Simulation summary

Q: What does r²SCAN+rVV10 give for polar orthorhombic ZrO<sub>2</sub> (space group 29) with cation-site Be at 3.12% and compensating O vacancies on 1.56% of the O sublattice (fully relaxed, one Zr<sub>31</sub>BeO<sub>63</sub> special quasirandom structure (SQS), single-domain, x_1 along the long axis and x_3 along P, with P referenced to fluorite) (remark: not checked against measurements)?
A: The clamped-film piezoelectric coefficient d33,f along c is -6.31 pm/V.

Task: estimate the binary-encounter-Bethe (BEB) theory on Hartree-Fock orbitals with an ωB97M-V threshold result for gaseous Bi(NMe2)2 (name: bis(dimethylamido)bismuth) (remark: not checked against measurements).
Answer: peak electron-impact total ionization cross section (TICS) 20.4 Å² and electron kinetic energy at the ionisation cross-section peak (E<sub>peak</sub>) 70 eV

Q: What does RPBE//rev-vdW-DF2 give for CH<sub>3</sub>N(CH)CH<sub>3</sub>* dissociation into N(CH<sub>3</sub>)<sub>2</sub>* and CH* on the Al/Ni-terminated NiAl(110) surface (remark: not checked against measurements)?
A: The ΔE of reaction with adsorbates at infinite separation is -0.05 eV.

Task: estimate the r²SCAN+rVV10 result for CO on fluorinated anatase TiO<sub>2</sub>(101) (5.2 terminal and 5.2 bridging F per nm²) (0.86 intact molecules per nm²).
Answer: shortest non-bonded adsorbate C to surface Ti distance 3.88 Å and largest C-O bond length change, adsorbed minus free molecule -0.001 Å

Q: What does ωB97M-V//ωB97X-D3(BJ) give for the gas-phase dissociation SI2 → SI + I (remark: not checked against measurements)?
A: The bond dissociation energy at 0 K is 1.52 eV.

Task: estimate the optB88-vdW//rev-vdW-DF2 result for O<sub>2</sub>* → 2 O* on O-precovered Rh(211) (16.9 O/nm²) (1.07 nm² of surface per periodic cell) (remark: the same calculation in rev-vdW-DF2 missed its lab check on clean surfaces' barriers; the layer has a lower arrangement that the search missed; the surface itself rearranges; may include a further rebuilding of the surface; the layer is metastable).
Answer: coverage-induced shift of the transition-state energy from its clean-surface value, both relative to the gas phase 0.44 eV

Q: What does rev-vdW-DF2 give for Ru(CH2)Cp(CO)2 adsorbed on Ru(0001) (remark: this method missed its lab check; some starts fell apart, so it may be short-lived)?
A: The E<sub>f</sub> (vs. Ru(s), CH<sub>4</sub>(g), H<sub>2</sub>O(g), H<sub>2</sub>(g)) is 7.62 eV.

Task: estimate the ωB97X-D3(BJ) result for gaseous Re(NMe2)⁺ (sextet, cation of: (dimethylamido)rhenium) (remark: a ground state's spin is unsure).
Answer: Hirshfeld charge of the rhenium atom 0.80 e, NMe₂ fragment Hirshfeld charge 0.20 e, Hirshfeld spin population on the Re atom 4.56 and Hirshfeld α − β electron population of the N(CH₃)₂ fragment 0.44

Q: What does optB88-vdW//rev-vdW-DF2 give for Al(CH3)2Cp adsorbed on Al-terminated θ-CuAl2(001) (remark: the same calculation in rev-vdW-DF2 missed its lab check)?
A: The formation energy (against Al(CH3)2Cp(g)) is -1.01 eV and the formation energy, ΔE<sub>form</sub>, using solid Al, CH<sub>4</sub> gas and H<sub>2</sub> gas as references is 5.83 eV.

Q: What does transition-state theory on r²SCAN+rVV10 give for the reaction Mo(CO)6 → Mo(CO)5* + CO at a full inhibitor layer of 2,2,6,6-tetramethyl-3,5-heptanedione (enol) (bound by Hthd + OH* → C11H19O2* + H2O; 1.4 per nm²), less one molecule per cell, on amorphous SiO2 with 4.1 OH per nm² (1.45 nm² cell, gas at 10 Pa) (remark: not checked against measurements; from a constrained structure, not a true saddle; one patch of a glass that a learned potential made; the slab has a lower form; with estimated vibrations)?
A: The Arrhenius activation energy for reaction from the adsorbed state (250 °C) is 1.42 eV, the log10 of the forward prefactor in s⁻¹ at 250 °C, with the adsorbed state as the initial state is 12.1, the log10 of the first-order rate constant for reaction of the adsorbed species, in s⁻¹, at 250 °C is -1.6, the base-10 logarithm of the reverse rate coefficient in s⁻¹ at 250 °C is 5.9 and the log10 γ (γ = reaction probability per collision) at 250 °C is -11.0.

Q: What does detailed balance with unit sticking on optB88-vdW//rev-vdW-DF2 give for Hf(N(CH<sub>3</sub>)<sub>2</sub>)4(ads) on HfN(100) terminated by a mixed Hf/N layer (remark: the same calculation in rev-vdW-DF2 missed its lab check on binding energies; the program warned about an electronic state)?
A: The log10 of the rate constant for desorption in s⁻¹ at 200 °C is -13.1, the log10 of the rate constant for desorption in s⁻¹ at 300 °C is -6.8 and the log10 of the rate constant for desorption in s⁻¹ at 400 °C is -2.4.

Q: What does DFT (r2SCAN) give for Sc-doped InGaZnO<sub>4</sub> (R3m, 25% of In sites substituted, 3.1×10²¹ cm⁻³) (ordered uncharged dopants in a crystal with separate gallium and zinc layers, r2SCAN-optimized lattice of the undoped material, spin-orbit effects ignored) (remark: not checked against measurements)?
A: The CB velocity ratio (doped/undoped, corrected for zone folding, at the E<sub>F</sub> expected for 1 e⁻ per dopant) is 0.95, the conduction-band spectral weight after unfolding, at the energy one electron per impurity atom would reach is 93 %, the projection of the conduction band onto Sc atoms at the Fermi energy for one electron per dopant atom is 2.9 % and the host CB weight on the substitution site before doping (at E<sub>F</sub> for one electron per dopant) is 6.0 %.